DFT results

| formula | symmetry | case | measured | functional | remark | result |
|---|---|---|---|---|---|---|
| ordered MoTe0.25Se0.5S1.25 | - | atomically thin sheet | - | r²SCAN | doubtful | valence band maximum below the vacuum level 5.60 eV |
| LaPdRh3Hg | R3m | - | - | PBEsol | - | density of electronic states g(E) within roughly 0.4 eV on either side of the Fermi level 1.157 states/eV per atom; excess enthalpy over a mechanical mixture of F-43m LaPd4Hg and F-43m LaRh4Hg 27.85 meV/atom |
| CaMg5Ag2(010) surface | Immm | 13.0 Å slab | - | r2SCAN+D3(BJ)-ATM | - | surface energy σ 0.90 J m⁻² |
| FeCo3Ni2 | P-1 | - | - | HSE06 | - | density of electronic states g(E) within roughly 0.4 eV on either side of the Fermi level 0.284 states/eV per atom; near-EF spin polarization -29.40 %; largest atomic spin magnetic moment 3.353 Bohr magnetons |
| Fe4CoAl | - | film, in (110) orientation,, thickness ≈ 8 Å | - | PBEsol | - | a 3.973 angstrom; b-axis lattice constant 8.411 angstrom; average nearest-neighbour interatomic distance 2.387 angstrom; thickness d from the bottommost to the topmost atom 6.555 angstrom |
| 4H(a)-tantalum(IV) selenide | - | magnesium at the tantalum position (site 3 of 3), 1/16 substitution | - | optPBE-vdW | doubtful: it includes the strain energy of another functional's geometry | substitution energy 1.17 eV |
| MgBe2P2 | P-3m1 | (10-11) surface, 14.0 Å film | - | HSE06 | - | calculated Eg^dir 2.360 eV |
| YGaI2Cl2 | P-1 | - | - | r2SCAN+rVV10 | - | formation energy -1.71 eV atom⁻¹ |
| ordered Mg0.5Cd0.25Zn0.25Se(11-20) surface | P3m1 | 4.2 Å slab | - | PBEsol | - | E_vac − E_CBM 3.46 eV |
| ZrMoN | P4/nmm | (100) surface, 6.4 Å film | - | r²SCAN | - | surface energy σ 3.11 J m⁻² |
| V3W3Mo2(010) surface | Immm | 6.5 Å slab | - | HSE06 | - | E_vac − EF 4.91 eV |
| Ti2MoSi2 | P4/mbm | chromium at the molybdenum position, 1/6 substitution | - | LDA | doubtful: it includes the strain energy of another functional's geometry | substitution energy 0.68 eV |
| Ti2Bi(100) surface | I4/mmm | 8.1 Å slab | - | PBEsol | - | density of electronic states g(E) within roughly 0.2 eV on either side of the Fermi level 1.545 states/eV per atom |
| Hf2ZrIrAu2Al3 | Amm2 | (010) surface, 11.6 Å film | - | HSE06 | - | density of electronic states g(E) within roughly 0.2 eV on either side of the Fermi level 0.362 states/eV per atom |
| Ge3Se5O | P1 | - | - | OFR2 | - | atomic volume 24.4 Å³ per atom |
| TiAu2Al | - | film, in (110) orientation,, thickness ≈ 9 Å | - | TASK | - | density of electronic states g(E) within roughly 0.2 eV on either side of the Fermi level 0.434 states/eV per atom; near-EF spin polarization 39.43 %; largest atomic spin magnetic moment 1.387 Bohr magnetons |
| Sc3Pd7 | P-1 | - | - | BLYP | - | density of electronic states g(E) within roughly 0.4 eV on either side of the Fermi level 0.337 states/eV per atom |
| ZrZnInAl | Pmmm | cobalt at the zinc position, 1/8 substitution | - | r²SCAN | - | density of electronic states g(E) within roughly 0.4 eV on either side of the Fermi level 0.284 states/eV per atom; near-EF spin polarization -6.39 %; total spin magnetic moment of the cell 1.766 Bohr magnetons; largest atomic spin magnetic moment 1.823 Bohr magnetons |
| Ti7FeIn4N4 | P-6m2 | pair in the far arrangement | - | r²SCAN | - | d_min(Fe–Fe) 4.708 angstrom |
| purple gold (AuAl2) | - | cadmium at the gold position, 1/8 substitution | - | SOGGA11 | - | density of electronic states g(E) within roughly 0.4 eV on either side of the Fermi level 0.281 states/eV per atom |
| YSc2Hf3N6 | C2/m | (010) surface, 9.6 Å film | - | r2SCAN+D3(BJ)+SOC | - | density of electronic states g(E) within roughly 0.2 eV on either side of the Fermi level 0.478 states/eV per atom |
| AlB2-type CrB2 | P6/mmm | - | - | PBEsol+DMFT | - | largest long-lived d-shell local moment in the paramagnetic state 1.040 Bohr magnetons; largest unscreened (instantaneous) d-shell local moment 2.140 Bohr magnetons |
| WNi2Cu(110) surface | P4/mmm | 7.5 Å slab | - | LDA | - | E_vac − EF 4.63 eV |
| RbAgO2 | Pmmm | fluorine at the oxygen position, 1/16 substitution | - | r2SCAN+D4 | - | substitution energy -1.64 eV |
| Co4PdAl5(101) surface | P4/mmm | 5.5 Å slab | - | PBEsol+DMFT | - | largest long-lived d-shell local moment in the paramagnetic state 1.444 Bohr magnetons; largest unscreened (instantaneous) d-shell local moment 1.761 Bohr magnetons |
| ordered KTa0.5Nb0.5O3 | Fm-3m | - | - | r²SCAN | - | atomic volume 12.8 Å³ per atom |
| Ce4N2Se3(110) surface | C2/c | 7.8 Å slab | - | PBEsol | - | surface energy σ 0.92 J m⁻² |
| hafnium dioxide | P42/nmc | tungsten at the hafnium position, 1/16 substitution | HfO2 (phase not stated): band gap 6.0 eV (gate oxide) | PBEsol | doubtful | calculated largest Eg near the Fermi energy 2.872 eV |
| Ge2Sb4STe7 | Cm | neutral S-on-Ge antisite (6-fold site), 42-atom cell, from the pure elements | - | rVV10 | - | ΔEf 1.05 eV |
| Sn6SiO8 | I-4m2 | sodium at the tin position, 1/12 substitution | - | r²SCAN | - | substitution energy -0.47 eV |
| IrCoNi2Al4 | R-3m | neutral iridium vacancy, 32-atom supercell, elemental reference states | - | r2SCAN+rVV10 | - | ΔEf 1.67 eV |
| iron thiochromite(001) surface | C2/m | 15.3 Å slab | - | HSEsol | - | largest atomic spin magnetic moment 3.324 Bohr magnetons |